| formula | space group | method | remark | magnetic moment [μB/atom] |
|---|---|---|---|---|
| CuRuO5 | Cmcm | r2SCAN+rVV10 | - | 0.00 |
| AlB8 | P21/c | r2SCAN meta-GGA | - | 0.00 |
| U2IrZn3 | P63/mmc | r2SCAN meta-GGA | - | 0.00 |
| monoclinic Ho2CrO2S4 | P21/m, no. 11 | r2SCAN+rVV10 | 4f moments left out | 0.00 |
| tetragonal TiIn | P4/mmm, no. 123 | r2SCAN meta-GGA | - | 0.00 |
| monoclinic TmSc3O6 | P21/m, no. 11 | r2SCAN meta-GGA | 4f moments left out | 0.00 |
| ScZr3N5 | P-1 | r2SCAN meta-GGA | - | 0.00 |
| trigonal Tl2WO6 | P321, no. 150 | r2SCAN+rVV10 | - | 0.00 |
| tetragonal CrRu4Ga2Al | I4mm, no. 107 | r2SCAN meta-GGA | - | 0.15 |
| rhombohedral CrSnS3 | R3c, no. 161 | r2SCAN meta-GGA | - | 0.47 |
| monoclinic Ga5Ge3 | C2, no. 5 | r2SCAN meta-GGA | - | 0.00 |
| trigonal Zn3In2O4 | P-3m1, no. 164 | r2SCAN meta-GGA | - | 0.00 |
| rhombohedral MnFe2IrO6 | R32, no. 155 | r2SCAN+U | - | 0.00 |
| monoclinic Rb2Cr2Te2S | P2/m, no. 10 | r2SCAN+rVV10 | - | 0.00 |
| cubic CaCu6O8 | Fm-3m, no. 225 | r2SCAN meta-GGA | the magnetic order is undecided | 0.13 |
| LiAlMo4O8 | P63mc | r2SCAN+U | - | 0.00 |